| crystal | space group | system | functional | remark | result | lab value |
|---|---|---|---|---|---|---|
| tetragonal MgSnP$_{2}$ | I$\bar{4}$2d | - | r²SCAN+rVV10 with independent particles and r²SCAN+rVV10's gap, where absorption reaches 1 per μm | - | photon energy at which absorption reaches 1 per μm 1.89 eV | - |
| trigonal TlGe$_{3}$TeBr$_{5}$ | P3m1 | - | optB86b-vdW | - | formation energy -0.46 eV/atom | - |
| monoclinic CsRb$_{2}$I$_{6}$Br | C2/m | - | DFT (r2SCAN) | - | electronic permittivity 4.09 | - |
| orthorhombic KCuZrS$_{3}$ | Cmcm | - | DFT (PBE) | - | density 3.63 g/cm³; energy above competing phases -95 meV/atom; cohesive energy 4.59 eV/atom | - |
| K2TeCl4 | P4/mmm | - | an independent-particle absorption spectrum (r²SCAN, shifted to HSE06's gap) | - | electronic permittivity by independent particles 3.33; spread of the onset of absorption between polarisations 0.28 eV; calculated height of the onset of absorption above the band gap 2.43 eV | - |
| tetragonal VGa$_{3}$ | I4/mmm | - | DFT (r2SCAN) | - | energy above competing phases 43 meV/atom; states at Fermi level 0.19 per eV per atom | - |
| HgAl2O4 | Fd-3m | - | r²SCAN, averaged at 300 K | - | mean hole mass 1.16 mₑ | - |
| hexagonal Li3P | P63/mmc | - | hybrid DFT (HSE06) | - | calculated least direct gap 2.82 eV | - |
| rhombohedral InGaS$_{3}$ | R3m | orbitals: Ga In S | r²SCAN+rVV10 | - | calculated excess of a free layer's least direct gap over its band gap 0.00 eV; depth of a free layer's highest filled level below the vacuum's 6.34 eV; step in the vacuum level across a free layer 1.74 eV; calculated excess of a free layer's band gap over the crystal's -0.09 eV; net moment of a free layer 0 μB per nm² | - |
| hexagonal NaCa$_{4}$Be$_{5}$Si$_{5}$ | P$\bar{6}$m2 | - | r²SCAN with the coupling to phonons | - | Sommerfeld coefficient γ in r2SCAN 10.02 mJ/(mol K²) | - |
| TlAsO3 | R-3 | - | a calculation of effective masses (r²SCAN on HSE06's structure, without spin-orbit coupling) | - | mean hole mass in r2SCAN 0.91 mₑ; density-of-states mass of the electrons 0.38 mₑ; electron mass in the lightest direction 0.34 mₑ; electron mass in the heaviest direction 0.42 mₑ; electrons' distance to the next band at their edge 2.22 eV; density-of-states mass of the holes 1.77 mₑ | - |
| LiBiF6 | R-3 | - | DFT (r2SCAN) | - | density 5.19 g/cm³; energy above competing phases -108 meV/atom; cohesive energy 3.50 eV/atom | - |
| tetragonal AgAlCl$_{5}$ | I$\bar{4}$ | - | r²SCAN+rVV10 | - | magnetic moment 0.00 μB/atom | - |
| rhombohedral YNb$_{4}$TcRu$_{4}$ | R$\bar{3}$m | - | DFT (PBEsol) | - | logarithmic mean energy of the phonons that couple 13.8 meV; London penetration depth without defects 79 nm; coherence length without defects 13 nm; spread of the superconducting gap over the Fermi surface 51 %; product of λ and the phonons' mean square energy 300 meV² | - |
| tetragonal Fe$_{2}$RhPd | I4/mmm | - | DFT (r2SCAN) | - | volume 13.6 Å³/atom | - |
| Ba2BeN2 | I4/mmm | temperature: 300 | Boltzmann equation in PET-MAD, on a structure that the potential relaxed and DFT didn't | - | share of the lattice thermal conductivity that is tunnelling between modes at 300 K by the Boltzmann equation in a learned potential 6 %; share of the heat-carrying phonons' scattering that is by four-phonon collisions at 300 K by the Boltzmann equation in a learned potential 16 %; free path beyond which half of the heat is carried at 300 K by the Boltzmann equation in a learned potential 11.8 nm | - |
| monoclinic ZnAl$_{2}$GeN$_{4}$ | Pc | - | r²SCAN+rVV10 | - | volume 10.8 Å³/atom | - |
| Cd(OH)Br | P3m1 | - | r²SCAN+rVV10 | - | calculated least direct gap 2.21 eV | - |
| triclinic PbGa$_{2}$SiS$_{6}$ | P1 | - | hybrid DFT (HSE06) | - | calculated band gap 3.50 eV | - |
| orthorhombic Ca(N$_{3}$)$_{2}$ | Fddd | - | r²SCAN+rVV10 | without LO-TO splitting | highest zone-center phonon 2191 cm-1 | - |
| cubic Cs$_{2}$LaIO$_{6}$ | Fm$\bar{3}$m | - | hybrid DFT (HSE06) | - | volume 16.4 Å³/atom | - |
| tetragonal MgAuGa$_{4}$ | I4/mcm | wavelength: 633, thickness: 10 | PBEsol, for the best-conducting or the mean polarisation | - | energy of the lowest plasmon for the best-conducting or the mean polarisation 13.60 eV | - |
| hexagonal CaCu$_{2}$Cd$_{3}$ | P6/mmm | - | DFT (r2SCAN) | - | magnetic moment 0.00 μB/atom | - |
| orthorhombic NiNbTe$_{2}$ | Pmna | - | r²SCAN+rVV10 | - | density 7.42 g/cm³; energy above competing phases -35 meV/atom; cohesive energy 4.67 eV/atom; states at Fermi level 0.49 per eV per atom | - |
| tetragonal CaAl$_{2}$Se$_{4}$ | I422 | - | G₀W₀@r²SCAN | - | calculated band gap by G0W0 to which the spectrum is moved 4.53 eV; calculated band gap by G0W0 4.53 eV | - |
| monoclinic LiBePdBr$_{5}$ | Cm | - | DFT (r2SCAN) | - | electronic permittivity 4.13 | - |
| orthorhombic Mg$_{4}$AuHg | Pmc2$_{1}$ | - | DFT (r2SCAN) | - | width of the hyperbolic range of photon energy 0.00 eV; chroma C* 1; lightness L* 90; redness a* 0.00; yellowness b* 1; least plasma energy over polarisations 5.57 eV | - |
| rhombohedral LiInSe$_{2}$ | R$\bar{3}$m | - | DFT (r2SCAN) | - | density 5.35 g/cm³; energy above competing phases 65 meV/atom; cohesive energy 3.24 eV/atom | LiInSe2 (orthorhombic, Pna21): density = 4.47 g/cm³ |
| hexagonal Li$_{2}$PdPt | P$\bar{6}$m2 | - | DFT (r2SCAN) | - | resistivity at 300 K of a square wire 8 nm wide in r2SCAN 7.7 μΩ cm | - |
| rhombohedral Lu$_{3}$ScPb$_{2}$Te$_{2}$ | R$\bar{3}$m | - | DFT (r2SCAN) | - | formation energy -0.97 eV/atom | - |
| ScGaAl2 | P4/mmm | wavelength: 633, thickness: 10 | DFT (PBE) | - | chroma C* 4; share of sunlight that a flat surface absorbs 36 %; share of daylight that a film 10 nm thick passes 10 %; width of the hyperbolic range of photon energy 0.00 eV | - |
| hexagonal NaNbO$_{2}$ | P6$_{3}$/mmc | - | hybrid DFT (HSE06) | - | calculated least direct gap 2.45 eV; density 5.68 g/cm³; energy above competing phases -95 meV/atom | - |